First-principles data

ZnPb3S3Se [Pm] / r2SCAN / average nearest-neighbor distance at the 4-coordinate Pb site: 2.895 angstrom